First-principles data

Calculations on a S–P defect pair (S$_\text{O}$–P$_\text{Si}$) in quartz (silica) (P3$_{2}$21, trigonal) (charge +1) with DFT-r2SCAN (remark: such values missed their lab check) yield a ΔE$_{B}$(Si 2p) w.r.t. perfect bulk (initial-state approx., 1 atom, 3.6 Å from defect center) of 1.34 eV, an initial-state O 1s core-level binding-energy shift relative to the perfect crystal (single atom 3.8 Å from the defect center, lower value of the 2 inequivalent sites at that distance) of 0.62 eV and an initial-state O 1s core-level shift (CLS, binding-energy scale) from pristine bulk for one atom in the shell 3.8 Å from the defect center, higher in value of the shell's 2 site classes of 0.69 eV.
With DFT-r2SCAN, we obtain for an O–In defect pair (O$_\text{i}$–In$_\text{Si}$) in c-silicon (charge +1) (remark: such values missed their lab check; one k-point can split like atoms by about 0.3 eV; the frozen core may make Si's shifts 10 to 20% too large) a ΔE$_{B}$(Si 2p) w.r.t. perfect bulk (initial-state approx., 1 atom, 1.9 Å from defect center) of 1.36 eV, a ΔE$_{B}$(Si 2p) w.r.t. perfect bulk (initial-state approx., 1 atom, 2.8 Å from defect center) of 0.91 eV, a mean initial-state Si 2p binding energy shift of 2 atoms at 2.9 Å from the defect centre, relative to the pristine crystal of -0.08 eV, a ΔE$_{B}$(Si 2p) w.r.t. perfect bulk (initial-state approx., 1 atom, 3.4 Å from defect center) of 0.50 eV, a mean initial-state Si 2p binding energy shift of 2 atoms at 3.5 Å from the defect centre, relative to the pristine crystal of 0.34 eV and a ΔE$_{B}$(Si 2p) w.r.t. perfect bulk (initial-state approx., 1 atom, 3.6 Å from defect center) of 0.18 eV.
Calculations on an O–O defect pair (O$_\text{C}$–O$_\text{C}$) in 4H-silicon carbide (P6$_{3}$mc, hexagonal) (4H polytype, charge +2, on the C site with 4 Si at 1.88 to 1.90 Å) with DFT-r2SCAN (remark: such values missed their lab check; the frozen core may make Si's shifts 10 to 20% too large) yield a ΔE$_{B}$(Si 2p) w.r.t. perfect bulk (initial-state approx., 1 atom, 3.9 Å from defect center) of 0.33 eV.
With DFT-r2SCAN, we obtain for a Se-on-N substitution in β-silicon nitride (P6$_{3}$/m, hexagonal) (charge +1, on the N site with 3 Si at 1.73 to 1.74 Å) (remark: such values missed their lab check; the frozen core may make Si's shifts 10 to 20% too large) a mean initial-state Si 2p binding energy shift of 2 atoms at 2.2 Å from the defect centre, relative to the pristine crystal of 0.55 eV, a ΔE$_{B}$(Si 2p) w.r.t. perfect bulk (initial-state approx., 1 atom, 2.3 Å from defect center) of 1.07 eV, a ΔE$_{B}$(Si 2p) w.r.t. perfect bulk (initial-state approx., 1 atom, 3.1 Å from defect center) of 0.63 eV, a mean initial-state Si 2p binding energy shift of 2 atoms at 3.3 Å from the defect centre, relative to the pristine crystal of 0.60 eV, a ΔE$_{B}$(Si 2p) w.r.t. perfect bulk (initial-state approx., 1 atom, 4.6 Å from defect center) of 0.62 eV and a mean initial-state Si 2p binding energy shift of 2 atoms at 5.2 Å from the defect centre, relative to the pristine crystal of 0.69 eV.
Calculations on a B-on-Si substitution in zinc-blende SiGe (an ordered alloy, charge -1) with DFT-r2SCAN (remark: such values missed their lab check; metastable, as the same atoms form a lower defect; one k-point can split like atoms by about 0.3 eV; the frozen core may make Si's shifts 10 to 20% too large) yield a mean initial-state Si 2p binding energy shift of 7 atoms at 3.8 Å from the defect centre, relative to the pristine crystal of -0.30 eV and a mean initial-state Si 2p binding energy shift of 4 atoms at 3.9 Å from the defect centre, relative to the pristine crystal of -0.29 eV.